r2SCAN+rVV10 gives Sn3RhF3 (No. 167) a volume per atom of 18.7 Å^3/atom.
r²SCAN predicts that GaTbF4 (No. 8) has a shear modulus μ of 20 GPa and a tensile modulus of 53 GPa.
r²SCAN predicts that a (201)-oriented surface of CdTe2 (No. 205) (remark: perhaps lowered by a distortion) has a surface energy of 0.28 J m-2.
r²SCAN gives the (111) surface of CaPt6O8 (Pm-3) a work function of 5.02 eV.